PBE0-D3(BJ) run on gaseous Pd(dmp)2, dmp: 3-dimethylaminopropyl finished: Pd-C bond length (central atom to ligand) = 2.020 Å, Pd-N bond length (central atom to ligand) = 2.272 Å, IAO charge on the central Pd = 0.40 e, q_Bader(Pd), central atom = 0.31 e